First-principles data

BaTiO3 (11-20) (R3m)/HfO2 (110) (Pca2_1) / r²SCAN+rVV10 / interface separation energy 2.15 J m-2 / shortest nearest-neighbour distance across the interface 1.93 Å / interfacial dipole shift 0.36 eV
film of TiAl2 on ZnTe (110) / r2SCAN / energy per unit interface area 1.19 J m-2
MgO (100) (Fm-3m)/BaMg2P2 (10-11) (P-3m1) heterostructure / r²SCAN+rVV10 with HSE06 band edges / valence-band offset (MgO minus BaMg2P2) -2.52 eV / conduction-band offset (MgO minus BaMg2P2) 2.42 eV
crystalline HfN gate electrode on Al2O3, interfacial oxygen 2 nm⁻² / r²SCAN with HSE06 band edges (remark: a learned potential made the glass; doubtful) / p-type Schottky barrier 4.763 eV
Fe3Si (111) (Fm-3m)/Sc2O2S (0001) (P6_3/mmc) / r²SCAN+rVV10 / shortest nearest-neighbour distance across the interface 1.93 Å / interfacial dipole shift 0.39 eV
HfSiO4 (100) (I4_1/amd)/CuInO2 (01-12) (R-3m) / r²SCAN+rVV10 / interface separation energy 1.45 J m-2 / shortest nearest-neighbour distance across the interface 2.14 Å / interfacial dipole shift 1.19 eV
crystalline Mo3Ti gate electrode on HfO2 / r2SCAN (remark: a learned potential made the glass) / separated-electrode WF 4.503 eV / unrelaxed work of separation 2.827 J m-2
Pd (100) (Fm-3m)/Bi2SiO5 (110) (Cmc2_1) / r²SCAN+rVV10 (remark: this method failed a lab check: work of separation) / interface separation energy 1.25 J m-2